First-principles data

Formula & Case & Theory & Remark & Result \\
\hline
clean (2×1)-reconstructed Si$_{0.25}$Ge$_{0.75}$(001) under −3.0% epitaxial strain, matched to Si & reaction SiH4(g) → SiH3* + H* (dissociative adsorption) at the two atoms of one dimer (bare Si and bare Si), 2.36 nm² surface cell & transition-state theory on rev-vdW-DF2//r²SCAN+rVV10 & r2SCAN+rVV10 missed its lab check on barriers; one random arrangement of the alloy & log10(rate/s⁻¹) per free site from the gas at 1 Torr, 300 °C 1.5; log10(rate/s⁻¹) per free site from the gas at 1 Torr, 400 °C 1.8; log10(rate/s⁻¹) per free site from the gas at 1 Torr, 500 °C 1.9; common logarithm of the rate constant in s⁻¹ for the adsorbed reactant to cross the barrier at 300 °C 8.7; common logarithm of the rate constant in s⁻¹ for the adsorbed reactant to cross the barrier at 400 °C 9.2; common logarithm of the rate constant in s⁻¹ for the adsorbed reactant to cross the barrier at 500 °C 9.6 \\
otherwise H-covered Si(001)-2×1 & reaction SiCl4(g) → SiCl3* + Cl* (dissociative adsorption; SiCl3 goes to the Ge atom and Cl to the Si atom) at the two atoms of one dimer (bare Si and bare Ge), 2.36 nm² cell & transition-state theory on rev-vdW-DF2//r²SCAN+rVV10 & r2SCAN+rVV10 missed its lab check on barriers & common logarithm of the rate constant in s⁻¹ for the adsorbed reactant to cross the barrier at 800 °C 10.2; common logarithm of the rate constant in s⁻¹ for the adsorbed reactant to cross the barrier at 1000 °C 10.4 \\
benzotriazole adsorbed on bare θ-TaN(0001), ending in Ta & non-dissociative adsorption, θ = 1.12 nm⁻² & rev-vdW-DF2 & the same calculation in r2SCAN+rVV10 missed its lab check; the surface is metastable, as it has a lower form & E$_{ads}$ (negative for stable adsorption) -4.88 eV \\
amorphous InGaO_x (In/Ga = 1/2) & O atom (bonded to 2 In and 2 Ga at 1.86 to 2.36 Å), non-defective cell, melt-quench realization 1 & HSE06 on r²SCAN geometries & such values missed their lab check; a learned potential made the glass & NQCC C_Q for ¹⁷O -1.90 MHz \\
dissociative electron capture by gaseous IrOBr$_{2}$ to give IrOBr⁻ and atomic bromine & - & PBE0-D3(BJ)//ωB97X-D3(BJ) & not checked against measurements; includes a large, rough spin-orbit shift; a ground state's spin is unsure & thermochemical threshold E$_{th}$(0 K) 0.12 eV \\
O vacancy near the interface of orthorhombic Hf$_{0.5}$Zr$_{0.5}$O$_{2}$(100) on amorphous SiO$_{2}$ & 0.7 Å deep in the a-SiO$_{2}$ layer measured from interface 2, bonded to 1 Hf and 1 Si & HISS & one site in one model; shallow levels aren't counted; includes a wider rearrangement of the stack; probably a metastable form & favored charge state at E$_{F}$ = E$_{V}$ of orthorhombic Hf$_{0.5}$Zr$_{0.5}$O$_{2}$ 2 e \\
the reaction Mo(N(CH3)2)2* + O* → Mo(CH3NCH2)(N(CH3)2)* + OH* on Mo(111) & - & RPBE//rev-vdW-DF2 & - & barrier height from the separately adsorbed reactants 0.85 eV \\
Sn-substituted rutile TiO$_{2}$ (5 Sn_Ti per 8-f.u. cell) & one quasi-random cell, stress-free, space group Imm2, the ideal rutile cell's axes a ≤ b, single domain at 0 K and fixed strain & DFT-PBEsol & the same calculation in r2SCAN+rVV10 missed its lab check; undoped rutile TiO2 comes out much too soft & b-axis relative permittivity between −1 and +1 MV/cm 28.6; electric-field-induced polarisation at 1 MV/cm along the stiffer of +b and −b 2.34 μC/cm²; charged energy density for a b-axis field of 1 MV/cm with the dielectrically stiffer polarity 1.16 J/cm³; P$_{ind}$ along b at 1 MV/cm (softer field polarity) 2.55 μC/cm²; energy storage density at 1 MV/cm along b, in the softer direction 1.30 J/cm³ \\
the reaction AlHF* → AlF* + H* on Rh(111) & - & harmonic transition-state theory on r²SCAN+rVV10//rev-vdW-DF2 & the same calculation in rev-vdW-DF2 missed its lab check on barriers; the slab's lower magnetic state isn't used & log10 of the reverse reaction rate per site in s⁻¹ at unit coverages and 300 °C 12.8 \\
Cl-terminated m-HfO$_{2}$(-111) (9.2 Cl nm⁻²) & reaction Hf* + 4 Cl* + CH3OH(g) → Hf vacancy + HfCl3(OCH3)(g) + HCl(g) at a top Hf atom (originally bonded to 4 O and 3 Cl), 1.31 nm² surface cell & ωB97M-V//r²SCAN+rVV10 & r2SCAN+rVV10 missed its lab check on which materials etch; includes the strain of a crowded layer; may include a rearrangement of the surface & overall reaction energy per removed atom 1.79 eV \\
aqueous [TeO2(OH)2]²⁻ & seesaw, singlet & ωB97M-V/SMD//B3LYP-D4 with no outer waters & - & Wiberg bond index (WBI) of the Te–oxo bond 0.95; minimum tellurium–hydroxide Wiberg bond index 0.41; maximum Te–OH Wiberg bond index 0.42 \\
[La(HO$_{2}$)$_{2}$(H$_{2}$O)$_{5}$]+ in water & distorted tricapped trigonal prismatic, singlet, ligand bound by 2 O and 2 OH, protonated at coordinated O ×2; ligand, in any protonation state: peroxide & ωB97M-V/SMD//B3LYP-D4 with no outer waters & - & net atomic charge of lanthanum from intrinsic atomic orbitals 1.67 e; average HO$_{2}$ ligand charge (IAO) -0.63 e; mean IAO partial charge on the H₂O ligands 0.12 e; max q$_{IAO}$(H) 0.426 e \\